formula & symmetry & functional & remark & result \\
\hline
CrGdOS$_2$ & C2/m & r2SCAN & - & largest spin moment within a sphere 6.85 μB \\
Nb$_2$TiZr & P4mm & r2SCAN & - & log moment slope with log volume 3.81; hydrostatic bulk modulus 121 GPa \\
PdSrO$_2$ & Cmcm & r2SCAN & elastically unstable & elastic constant (C11) 151 GPa; elastic constant (C12) 59.6 GPa; elastic constant (C13) 12.0 GPa; elastic constant (C22) 164 GPa; elastic constant (C23) 48.1 GPa; elastic constant (C33) 128 GPa \\
SbO$_5$As & C2/c & r2SCAN & - & gap slope with pressure 79.4 meV/GPa; calculated gap slope with log volume -6.37 eV; calculated least direct gap slope with log volume -6.37 eV; hydrostatic bulk modulus 80.2 GPa \\
Pt$_3$P$_2$S$_8$ & P$\bar{3}$m1 & r2SCAN+rVV10 & - & mean Bader charge (Pt) 0.30 e; mean Bader charge (P) 1.59 e; mean Bader charge (S) -0.51 e \\
Pd$_9$Ta$_2$Zr & I4/mmm & r2SCAN & - & interband ε2 (0.5 eV) 9.8; interband ε2 (0.75 eV) 7.1; interband ε2 (1 eV) 12; interband ε2 (1.25 eV) 19; interband ε2 (1.5 eV) 20; interband ε2 (2 eV) 24 \\
Y3AlVS7 & P63 & r2SCAN & - & bulk over shear modulus 1.63; longitudinal sound speed 5.59 km/s; transverse sound speed 3.25 km/s; mean sound speed 3.60 km/s; Debye temperature 391 K; minimum lattice thermal conductivity 0.89 W/(m K) \\
trigonal Rb$_3$Lu(AsO$_4$)$_2$ & P$\bar{3}$m1, trigonal & r2SCAN & - & formation energy -2.20 eV/atom \\